Crystal & System & Theory & Remark & Result \\
\hline
α-cristobalite SiO$_2$(101) with 4.9 ≡Si-OH per nm² (one OH per surface Si bearing it) & etch step (*NH)(*O)2SiF + HF(g) + NH3(g) → (*O)2SiF2···*NH2 + NH3(g) (HF adding across the Si-N back bond, with NH3 as the proton's relay; NH in place of one of the site's O neighbours), 1.63 nm² cell & transition-state theory on ωB97M-V//r2SCAN+rVV10 & r2SCAN+rVV10 missed its lab check on barriers; a higher saddle may lie on the way; the products lie above the transition state; the saddle covers only a later part of the step & log10 k$_{ads}$→TS (s⁻¹) at 25 °C, adsorbed state as reactant 4.0; log10 k$_{ads}$→TS (s⁻¹) at 250 °C, adsorbed state as reactant 7.7; log10 k$_{ads}$→TS (s⁻¹) at 600 °C, adsorbed state as reactant 9.6 \\
β-Si$_3$N$_4$(0001) surface with 6.0 NH$_2$ and 6.0 NH groups per nm² & etch step (*N)2(*NH)Si(NH2) + HI(g) → (*N)2(*NH)SiI + NH3(g) (HI replacing NH2), 1.50 nm² cell & transition-state theory on r2SCAN+rVV10 & this method missed its lab check on barriers; a higher saddle may lie on the way; the saddle covers only a later part of the step; the saddle may be that of another motion & log10 k$_{ads}$→TS (s⁻¹) at 25 °C, adsorbed state as reactant -19.0; log10 k$_{ads}$→TS (s⁻¹) at 250 °C, adsorbed state as reactant -4.9; log10 k$_{ads}$→TS (s⁻¹) at 600 °C, adsorbed state as reactant 2.7 \\
2×1-reconstructed Ge(001), otherwise H-terminated & reaction GeH2* → Ge* + H2(g) (elimination from an adsorbed fragment; the group's H leaves with one of its own H atoms) bridging neighbouring atoms of two dimers in one row (Ge and Ge), 2.56 nm² cell & transition-state theory on ωB97M-V//r2SCAN+rVV10 & not checked against measurements & log k (base 10, s⁻¹), 300 °C -1.3; log k (base 10, s⁻¹), 400 °C 0.9; log k (base 10, s⁻¹), 500 °C 2.6 \\